{"formula": "Sr3ZrSn2O9", "sg": "Cmmm", "xc": "DFT (PBE)", "ρ_calc [g cm⁻³]": 5.767, "average nearest-neighbor distance [angstrom]": 2.220, "lattice constant a [angstrom]": 5.834, "unit-cell edge length b [angstrom]": 17.50, "unit-cell parameter c [angstrom]": 4.147, "mean bond length between the Sr site and its 12 nearest neighbours [angstrom]": 2.923}
{"formula": "WSSe", "sg": "P3m1", "xc": "PBE+D3(BJ)", "ρ_calc [g cm⁻³]": 8.778, "average nearest-neighbor distance [angstrom]": 2.462, "lattice constant a [angstrom]": 3.215, "unit-cell parameter c [angstrom]": 24.92, "mean bond length between the W site and its 6 nearest neighbours [angstrom]": 2.472}
{"formula": "NiIn4AuSn4", "sg": "C2", "xc": "DFT (PBEsol)", "ρ_calc [g cm⁻³]": 8.591, "average nearest-neighbor distance [angstrom]": 2.686, "lattice constant a [angstrom]": 6.352, "unit-cell edge length b [angstrom]": 11.47, "unit-cell parameter c [angstrom]": 6.315, "lattice angle β of the conventional cell [deg]": 90.10}
{"formula": "AuScF4", "sg": "R-3m", "xc": "DFT (r2SCAN)", "ρ_calc [g cm⁻³]": 6.539, "average nearest-neighbor distance [angstrom]": 2.163, "lattice constant a [angstrom]": 3.722, "unit-cell parameter c [angstrom]": 20.19, "mean bond length between the Au site and its 8 nearest neighbours [angstrom]": 2.628}
{"formula": "CuCd2ZnO4", "sg": "P3m1", "xc": "DFT (PBEsol)", "ρ_calc [g cm⁻³]": 6.317, "average nearest-neighbor distance [angstrom]": 2.038, "lattice constant a [angstrom]": 3.377, "unit-cell parameter c [angstrom]": 11.12, "mean bond length between the Cu site and its 4 nearest neighbours [angstrom]": 1.988}
{"formula": "selenium", "sg": "P3121", "case": "at p = 4.5 GPa", "xc": "DFT (PBE)", "ρ_calc [g cm⁻³]": 5.730, "average nearest-neighbor distance [angstrom]": 2.456, "shortest Se–X distance (X any atom) [angstrom]": 2.456, "measured": "Se (phase not stated) at ambient pressure: density = 4.81 g/cm³ (printed as specific gravity)"}
{"formula": "SnCdSeTe", "sg": "P4/mmm", "xc": "DFT (PBEsol)", "ρ_calc [g cm⁻³]": 6.796, "average nearest-neighbor distance [angstrom]": 2.927, "lattice constant a [angstrom]": 4.274, "unit-cell parameter c [angstrom]": 5.855, "mean bond length between the Cd site and its 6 nearest neighbours [angstrom]": 2.991}
{"formula": "Cd3Ag3AsP2", "sg": "P-6", "xc": "DFT (PBEsol)", "ρ_calc [g cm⁻³]": 7.913, "average nearest-neighbor distance [angstrom]": 2.672, "lattice constant a [angstrom]": 6.969, "unit-cell parameter c [angstrom]": 3.980, "mean bond length between the Cd site and its 15 nearest neighbours [angstrom]": 3.205}